Simulation summary

Q: What does HSE06 on r²SCAN+rVV10 geometries give for an isolated TiO2(001) slab of 2 cation planes built from the α-PbO2-like Pbcn phase (indexed on a 4.5 × 5.5 × 4.9 Å cell, bare) (remark: not checked against measurements; the film left that phase as it relaxed, and what it became depends on the search; these methods wrongly put other TiO2 phases below rutile)?
A: The energy difference ΔE relative to the bulk tetragonal rutile (P42/mnm) phase is 606.3 meV per cation.